DFT results

When [Zn(C₆H₄O₂)(H₂O)₄](aq) (octahedral, singlet, ligand bound by 2 phenolic O; ligand, in any protonation state: catecholate) is calculated with B3LYP-D4/C-PCM with no outer waters, the bond length from Zn to the ligand's phenolic O is 2.015 Å, the shortest bond length from Zn to water is 2.167 Å and the longest bond length from Zn to water is 2.252 Å.